First-principles data

* tetragonal SrTiO3, Tc_Ti, μ_tot(q = +1) = 2 μB, μ_tot(q = 0) = 3 μB: DD-r2SCAN (remark: the carrier changes its orbital on the way; depends on the cell's size; may include a distortion of the host itself; such barriers missed their lab check, and real ones can be far lower) classical capture barrier from the configuration-coordinate curves (electron capture at charge +1) 0.30 eV, Marcus capture barrier (electron capture at charge +1) 0.30 eV, Marcus capture barrier (hole capture at charge 0) 0.15 eV
* ordered Hf0.5Zr0.5O2 in Pc, monoclinic, Rh_Hf, μ_tot(q = -2) = 1 μB, μ_tot(q = -3) = 0 μB, q = -2 in a metastable atomic configuration: DFT-HSE06 (remark: the host also self-traps holes; from an extrapolated curve; such barriers missed their lab check, and real ones can be far lower) classical capture barrier from the configuration-coordinate curves (hole capture at charge -3) 1.66 eV
* monoclinic HfO2, Fe_i, μ_tot(q = +3) = 3 μB, μ_tot(q = +2) = 4 μB: DFT-HSE06 (remark: a lower electronic state was found; the host also self-traps holes; such barriers missed their lab check, and real ones can be far lower) classical capture barrier from the configuration-coordinate curves (hole capture at charge +2) 0.05 eV, Marcus capture barrier (hole capture at charge +2) 0.03 eV
* wurtzite AlN in P63mc, hexagonal, P_Al, μ_tot(q = -3) = 1 μB, μ_tot(q = -4) = 0 μB: DFT-HSE06 (remark: one charge is never the lowest (negative U); an unsure charge correction; such barriers missed their lab check, and real ones can be far lower) classical capture barrier from the configuration-coordinate curves (electron capture at charge -3) 0.16 eV, Marcus capture barrier (electron capture at charge -3) 0.16 eV
* 4H-SiC, (Mg_Si–P_C) defect complex, on the quasi-cubic site of C and the quasi-cubic site of Si, net spin 2 μB at charge +1 and 1 μB at charge 0: DD-r2SCAN (remark: the spin is unsure; from an extrapolated curve; such barriers missed their lab check, and real ones can be far lower) classical capture barrier from the configuration-coordinate curves (hole capture at charge 0) 0.04 eV
* wurtzite GaN, (Sc_Ga–F_i) defect complex, μ_tot(q = 0) = 1 μB, μ_tot(q = -1) = 0 μB: DD-r2SCAN (remark: one charge is never the lowest (negative U); such barriers missed their lab check, and real ones can be far lower) classical capture barrier from the configuration-coordinate curves (electron capture at charge 0) 0.28 eV
* beta-Ga2O3 in C2/m, P on O's site, on the O site with 3 Ga neighbours at a mean 1.91 Å, net spin 0 μB at charge +1 and 1 μB at charge 0, in a metastable form at charge +1: DFT-r2SCAN (remark: a lower electronic state was found; one charge is never the lowest (negative U); one vibration describes it poorly; from an extrapolated curve; such barriers missed their lab check, and real ones can be far lower) classical capture barrier from the configuration-coordinate curves (electron capture at charge +1) 0.40 eV, Marcus capture barrier (electron capture at charge +1) 0.16 eV
* c-In2O3, (V_In–V_O) defect complex, 6-fold O-coordinated In site, mean distance 2.19 Å, total magnetic moment 2 μB for q = +3 and 1 μB for q = +2: DD-r2SCAN (remark: the same atoms are lower as another defect; the host also self-traps holes; such barriers missed their lab check, and real ones can be far lower) classical capture barrier from the configuration-coordinate curves (hole capture at charge +2) 0.01 eV, Marcus capture barrier (hole capture at charge +2) 0.01 eV